MACE-MPA-0 (machine-learned potential) gives a neutral Pt-on-Mg antisite in Mg2Pt9Ni (space group P4/mmm) (48-atom cell, from the pure elements) a formation enthalpy of 2.27 eV. r²SCAN predicts that neutral He at an interstitial site in MnCrSb2O8 (space group #65) (24-atom supercell, elemental reference states) (remark: not the ground state) has a formation enthalpy of 1.69 eV. PET-OMat-S (machine-learned potential) gives neutral Zn on the Al site (13-fold site) in Al6Zn2Rh (space group #157) (27-atom supercell, elemental reference states) a formation enthalpy of 0.06 eV. LDA gives a neutral vacant O site in a sheet of ScOBr (24-atom supercell, elemental reference states) (remark: doubtful: it includes the strain energy of another functional's geometry) a formation enthalpy of 7.08 eV. r²SCAN gives a neutral Ni vacancy (site 4 of 4) in Fe4CoPdNi2 (space group Pm) (48-atom cell, from the pure elements) a formation enthalpy of 1.34 eV. SevenNet-0 (machine-learned potential) gives a neutral vacant Au site (site 3 of 5) in AgAu5 (space group #38) (supercell of 36 atoms, under silver-rich conditions) a formation enthalpy of 0.41 eV. LDA predicts that a neutral Ga vacancy (site 1 of 4) in Ga4Al2P5As (space group P3m1) (36-atom cell, from the pure elements) (remark: doubtful: it includes the strain energy of another functional's geometry) has a formation enthalpy of 4.35 eV. PBEsol gives a neutral vacant S site in ZrHfCS (space group #160) (28-atom supercell, elemental reference states) a formation enthalpy of 4.46 eV. HSE06 gives a neutral vacant Ni site in InNi2Mg (space group #123) (32-atom supercell, elemental reference states) (remark: doubtful: it includes the strain energy of another functional's geometry) a formation enthalpy of 0.28 eV. PBEsol gives a neutral Mn vacancy in SrCuMnSe3 (space group Cmcm) (36-atom cell, from the pure elements) a formation enthalpy of 1.07 eV. PBEsol predicts that a neutral vacant Sb site in YLaAsSb (space group #160) (28-atom supercell, elemental reference states) has a formation enthalpy of 2.72 eV. PBEsol predicts that a neutral vacant Zn site (site 1 of 4) in Zn9Sc2Ca (space group #12) (36-atom supercell, elemental reference states) has a formation enthalpy of 1.79 eV. r2SCAN+D4 predicts that a neutral vacant Si site in low quartz (SiO2) (supercell of 27 atoms, under oxygen-rich conditions) (remark: doubtful: it includes the strain energy of another functional's geometry) has a formation enthalpy of 7.76 eV. PBEsol gives a neutral C interstitial in Si5C3 (space group P3m1) (32-atom cell, Si-rich) a formation enthalpy of 1.09 eV. SevenNet-l3i5 (machine-learned potential) gives a neutral Ca interstitial in Ca3MgIn12 (space group P4/mmm) (32-atom cell, from the pure elements) a formation enthalpy of -0.39 eV. vdW-DF3-opt1 predicts that neutral Al on the Ir site (next to 4 Al and 8 Ir) in AlInIr6 (space group #123) (32-atom supercell, elemental reference states) (remark: doubtful: it includes the strain energy of another functional's geometry) has a formation enthalpy of -1.26 eV. LDA predicts that a neutral Se vacancy (site 2 of 3) in Ga4Se3S (space group Pmn21) (32-atom cell, from the pure elements) has a formation enthalpy of 2.82 eV. vdW-DF-cx predicts that neutral Ge on the Sn site (next to 1 Ge and 3 Sn) in Sn3Ge7Si2 (space group #156) (36-atom supercell, elemental reference states) (remark: doubtful: it includes the strain energy of another functional's geometry) has a formation enthalpy of -0.40 eV. r²SCAN predicts that a neutral vacant Sn site (10-fold site) in Sn4Ni3 (space group #166) (supercell of 28 atoms, under tin-rich conditions) has a formation enthalpy of 1.40 eV. r2SCAN+D3(BJ)-ATM gives a neutral vacant Se site (site 2 of 4) in Pt3TaSe8 (space group #164) (36-atom supercell, elemental reference states) a formation enthalpy of 1.99 eV. PBEsol predicts that neutral F at an interstitial site in Ga4In3P5As2 (space group #8) (42-atom supercell, elemental reference states) (remark: doubtful: it relaxed to a cell whose proportions differ from the given one's by over 8%) has a formation enthalpy of -1.55 eV. SevenNet-l3i5 (machine-learned potential) gives neutral Sc on the Bi site in a sheet of BiScTe3 (35-atom supercell, elemental reference states) a formation enthalpy of -2.39 eV. r²SCAN predicts that neutral H at an interstitial site in ScK2CsP2O8 (space group #164) (28-atom supercell, elemental reference states) has a formation enthalpy of 2.98 eV. r2SCAN+rVV10 predicts that neutral Fe on the Ni site in NiPdPtFe (space group #119) (32-atom supercell, elemental reference states) (remark: doubtful: it includes the strain energy of another functional's geometry) has a formation enthalpy of -0.24 eV.